DFT results

cubic W (Im-3m, No. 229), foreign In atom on the (110) crystal face, unreconstructed vicinal (5 4 -1) surface, steps along [1-11], terrace width 11.6 Å, one In atom per 8.2 Å of step length by r2SCAN+rVV10 on rescaled PBEsol geometries (remark: this method missed its lab check) → step binding energy (most stable step site vs. most stable terrace site, positive if the step is favored) 0.36 eV, step energy change Δβ per unit length (In moved from terrace to step) -44 meV/Å, log10 enrichment factor of the preferred step site over the preferred terrace site from dilute-limit Boltzmann statistics at 25 °C 6.1, log10 enrichment factor of the preferred step site over the preferred terrace site from dilute-limit Boltzmann statistics at 200 °C 3.8, log10 enrichment factor of the preferred step site over the preferred terrace site from dilute-limit Boltzmann statistics at 400 °C 2.7
cubic AlRu (Pm-3m, No. 221), atomic C adsorbate on the (110)-oriented surface, unreconstructed vicinal (5 4 -1) surface, steps along [1-11], terrace width 10.9 Å, one C atom per 10.3 Å of step length by r2SCAN+rVV10 on rescaled PBEsol geometries (remark: this method missed its lab check; run without spin, though a magnetic state may lie lower) → step binding energy (most stable step site vs. most stable terrace site, positive if the step is favored) 0.62 eV, step energy change Δβ per unit length (C moved from terrace to step) -60 meV/Å, log10 enrichment factor of the preferred step site over the preferred terrace site from dilute-limit Boltzmann statistics at 25 °C 10.5, log10 enrichment factor of the preferred step site over the preferred terrace site from dilute-limit Boltzmann statistics at 200 °C 6.6, log10 enrichment factor of the preferred step site over the preferred terrace site from dilute-limit Boltzmann statistics at 400 °C 4.7
cubic Cu (Fm-3m, No. 225), atomic Br adsorbate on the (111)-oriented surface, bromine coverage of one atom per 7.6 Å of step, on unreconstructed vicinal (332) with terraces of width 11.7 Å and close-packed B steps exposing triangular microfacets by r2SCAN+rVV10 on rescaled PBEsol geometries (remark: this method missed its lab check) → step binding energy (most stable step site vs. most stable terrace site, positive if the step is favored) 0.25 eV, step energy change Δβ per unit length (Br moved from terrace to step) -33 meV/Å, log10 enrichment factor of the preferred step site over the preferred terrace site from dilute-limit Boltzmann statistics at 25 °C 4.2, log10 enrichment factor of the preferred step site over the preferred terrace site from dilute-limit Boltzmann statistics at 200 °C 2.7, log10 enrichment factor of the preferred step site over the preferred terrace site from dilute-limit Boltzmann statistics at 400 °C 1.9
hexagonal Ru (P6_3/mmc, No. 194), foreign Co atom on the (0001) crystal face, A step (close-packed, square microfacet) of the unreconstructed stepped (01-19) surface, 10.5 Å mean terrace width, A/B steps alternating, 1 Co every 8.1 Å along the step by RPBE on rescaled PBEsol geometries (remark: the same calculation in r2SCAN+rVV10 missed its lab check) → step binding energy (most stable step site vs. most stable terrace site, positive if the step is favored) 0.22 eV, step energy change Δβ per unit length (Co moved from terrace to step) -27 meV/Å, log10 enrichment factor of the preferred step site over the preferred terrace site from dilute-limit Boltzmann statistics at 25 °C 3.8, log10 enrichment factor of the preferred step site over the preferred terrace site from dilute-limit Boltzmann statistics at 200 °C 2.4, log10 enrichment factor of the preferred step site over the preferred terrace site from dilute-limit Boltzmann statistics at 400 °C 1.7